| Compound | Case | Theory | Remark | Initial-state O 1s binding-energy shift (relative to its element's mean in the defect-free film) [eV] | Initial-state O 1s binding-energy shift (relative to the same atom without the defect) [eV] |
|---|---|---|---|---|---|
| InGaZnO4 in a low-density amorphous state at 4.75 g/cm³ | O atom (bonded to 2 In and 1 Zn; 2.62 Å from the defect) at interstitial H (charge +1; as a hydroxyl; nearest metals In at 2.6 Å, In at 2.6 Å, Ga at 2.8 Å, Zn at 3.4 Å and In at 3.5 Å) | r2SCAN meta-GGA | not checked against measurements; a learned potential made the glass; without the cell's charged background, about 0.2 eV higher per unit of positive charge; with the core hole its sign may differ | -0.29 | 0.09 |